## AgCdAlTe3 (Cm, #8)
hybrid DFT (HSE06) results
cell volume per atom: 32.4 Å³ per atom